DFT results

DD-PBE0 run on high-pressure clinoenstatite (MgSiO3) [C2/c] finished: computed smallest direct gap = 8.709 eV; vs experimental value: MgSiO3 (enstatite, Pbca): band gap 8.8 eV (300 K, normal-incidence specular reflectance)
r²SCAN run on MgZn4O5 [I-4m2] (remark: without LO-TO splitting) finished: highest zone-center phonon frequency = 624 cm-1
r²SCAN run on YNi3Mn2 [P6/mmm] finished: density of states within about 0.2 eV of the Fermi level = 0.463 states/eV per atom, spin polarisation near the Fermi level = -32.57 %, largest spin moment on one atom = 3.612 μB
r²SCAN run on LaZn4Si3 [P4/mmm] finished: volume = 17.9 Å³/atom